compound & space group & case & theory & remark & result \\
\hline
Pt2S3Se & - & sheet & WC & - & electron affinity 4.48 eV \\
CsCNSe & Pnma & (010) surface, 6.3 Å film & HSE12 & doubtful: it includes the strain energy of another functional's geometry & surface energy 0.07 J/m² \\
Nb4V3C2N5 & Imm2, orthorhombic & tantalum substitutional on niobium (site 3 of 4), 12.5% Ta doping & PBEsol+DMFT & doubtful: the run may have ended in a false, metastable or unconverged electronic or spin state & largest lasting moment of a d shell in the paramagnet 1.799 μB; largest instantaneous moment of a d shell 2.349 μB \\
AlB3N3P & Imm2, orthorhombic & - & r²SCAN+D3(BJ) & - & lattice constant a 2.518 Å; lattice constant b 7.365 Å; lattice constant c 12.79 Å; density 1.854 g/cm³; mean distance to the nearest neighbour 1.555 Å; mean distance from Al to its 5 nearest neighbours 1.946 Å \\
ZrMoS2Te2 & Cm, monoclinic & two-dimensional crystal, 2-layer & HSE06+D3(BJ) & - & density of states within about 0.2 eV of the Fermi level 0.407 states/eV per atom \\
PdNi4Cu4 (100) surface & I4/mmm, tetragonal & 7.6 Å thick film & DFT (r2SCAN) & - & mean distance to the nearest neighbour 2.409 Å; distance between the film's outermost nuclei 6.191 Å; shortest distance between two atoms 2.281 Å \\
tau4-FeAl3Si2 & Pbcn, orthorhombic & manganese substitutional on iron, substitution level 1/4 & MS-B86bl & - & substitution energy 0.39 eV \\
Cu2CdGeTe4 & I-42m, tetragonal & lutetium substitutional on cadmium, substitution level 1/4 & HSEsol & - & calculated widest gap near the Fermi level 0.344 eV; calculated gap between filled and empty levels 0.000 eV \\